ωB97M-V/SMD//B3LYP-D4 run on In-As scission by HOAc (aqueous, InAs modeled as the cluster In(OH)₂(H₂O)-AsH₂), 3 added explicit waters, c(etchant) = 1 mol/L, via initial addition of the new group to the metal (remark: this method missed its lab check; the metal has fewer neighbors than in many solids, so may react far more easily than its film; the metal may hold too few waters; ωB97M-V's barriers on metals are below measured ones) finished: ΔG‡(25 °C, largest rise from reactants or any earlier minimum, incl. off-path) = 99.2 kJ mol⁻¹, decadic logarithm of the Eyring–Polanyi rate per bond in s⁻¹ at 25 °C with etchant at 1 mol dm⁻³ = -4.6